Simulation summary

Zn2OS [Pmmn]
functional: mTASK
mh* (harmonic average over directions): 0.594 mₑ

CClN [R3m]
functional: DFT-LDA
mh* (harmonic average over directions): 1.482 mₑ
Voigt–Reuss–Hill shear modulus: 7.17 GPa
VRH Young's modulus: 18.60 GPa
elastic constant C11: 18.07 GPa
elastic constant C12: 8.11 GPa

C5FeS5 [C2/c]
functional: rVV10
mh* (harmonic average over directions): 1.853 mₑ

lithium triniobate [P21/c]
functional: HSE06 hybrid DFT
remark: doubtful
mh* (harmonic average over directions): 2.237 mₑ

C2H12N12O4 [C2/c], at a pressure of 4 GPa
functional: DFT-LDA
remark: doubtful
mh* (harmonic average over directions): 6.393 mₑ

carbon dioxide phase I, +3% strain along the [110] axis, no transverse cell relaxation
functional: r²SCAN+D3(BJ)
remark: doubtful
mh* (harmonic average over directions): 4.396 mₑ

Na2SrSe2 [P-3m1]
functional: LDA (VWN)
mh* (harmonic average over directions): 1.264 mₑ

SrCu2SiS4 [P-42c], at a pressure of 4.5 GPa
functional: DFT (PBEsol)
mh* (harmonic average over directions): 1.221 mₑ

Al2GaPAs2 [Imm2]
functional: DFT-LDA
mh* (harmonic average over directions): 0.228 mₑ

Ba3SnO5 [P-43m]
functional: DFT-LDA
remark: doubtful
mh* (harmonic average over directions): 1.010 mₑ

AgCu7O4 [C2/m]
functional: vdW-DF-cx
mh* (harmonic average over directions): 0.784 mₑ

barium platinate [P6322]
functional: DFT-LDA
mh* (harmonic average over directions): 1.921 mₑ

CaSnO3 [R-3], -3% biaxial strain in the (0001) plane
functional: HSE06 hybrid DFT
remark: doubtful
mh* (harmonic average over directions): 2.077 mₑ

BaCdTiSe4 [P21/m], on the lattice of BaSrTiSe4
functional: DFT (PBEsol)
remark: doubtful: a control may not isolate what it is meant to, or may not be quite as described
mh* (harmonic average over directions): 0.866 mₑ

FeSbTe [P21/c]
functional: DFT (PBEsol)
mh* (harmonic average over directions): 0.693 mₑ

KBa2BiO5 [Immm]
functional: HSE06 hybrid DFT
remark: doubtful
mh* (harmonic average over directions): 1.843 mₑ